{"formula": "AlP/Al0.3125Ga0.6875As on GaAs(001)", "xc": "HSE06 + SOC", "electron barrier from AlP into Al0.3125Ga0.6875As [eV]": 0.585, "hole barrier from AlP into Al0.3125Ga0.6875As [eV]": -0.753, "theoretical band gap of AlP [eV]": 1.89, "theoretical band gap of Al0.3125Ga0.6875As [eV]": 1.72}
{"formula": "Pmmn Cu3Sn(001) on Fm-3m Be2C(111), fit 2", "xc": "r²SCAN+rVV10", "remark": "this method failed a lab check: work of separation", "ideal work of separation [J m-2]": 0.712}
{"formula": "P-3m1 MgCl2(0001) on P63/mmc LaSeF(10-12), fit 2", "xc": "r²SCAN+rVV10 with HSE06 band edges", "hole barrier from MgCl2 into LaSeF [eV]": -4.11, "electron barrier from LaSeF into MgCl2 [eV]": 0.447}
{"formula": "Hf on InAs(110)", "xc": "DFT (r2SCAN)", "areal energy density of the interface [J m-2]": -0.347}
{"formula": "CaIn2", "sg": "No. 194", "xc": "DFT (r2SCAN)", "atomic volume [A^3/atom]": 27.0}
{"formula": "Pnma Li3PO4(100) on Pmn21 Cu2ZnSiS4(110)", "xc": "r²SCAN+rVV10 with HSE06 band edges", "hole barrier from Li3PO4 into Cu2ZnSiS4 [eV]": -2.50, "electron barrier from Cu2ZnSiS4 into Li3PO4 [eV]": 2.77}
{"formula": "Fm-3m CaF2(110) on R-3m RbLaO2(10-14), fit 2", "xc": "r²SCAN+rVV10", "ideal work of separation [J m-2]": 0.941, "smallest cross-interface atomic separation [Å]": 2.34, "interfacial dipole [eV]": 0.906}
{"formula": "P4/nmm CaHI(001) on R-3m Ba3P2O8(0001)", "xc": "r²SCAN+rVV10 with HSE06 band edges", "hole barrier from CaHI into Ba3P2O8 [eV]": -0.974, "electron barrier from Ba3P2O8 into CaHI [eV]": -4.12}
{"formula": "film of Au on BP(110)", "xc": "r²SCAN with HSE06 band edges", "remark": "this method failed a lab check: a barrier's change between two contacts on one III–V crystal; this method failed a lab check: a barrier's change between two nitrides or other such compounds on Si or Ge", "n-type Schottky barrier [eV]": 1.14, "p-type Schottky barrier [eV]": 0.803, "observed": "Au on BP: Schottky barrier for holes = 0.87 eV (300 K, p-type)"}
{"formula": "I-42d CuAlTe2(110) on F-43m ZnTe(110)", "xc": "r²SCAN+rVV10", "ideal work of separation [J m-2]": 0.934, "smallest cross-interface atomic separation [Å]": 2.55, "interfacial dipole [eV]": 0.149}
{"formula": "NiAs-type MgS", "sg": "P63/mmc", "xc": "DFT (r2SCAN)", "theoretical direct band gap [eV]": 4.43}
{"formula": "Hf2OsZn", "sg": "No. 11", "xc": "DFT (r2SCAN)", "theoretical energy gap [eV]": 0.00}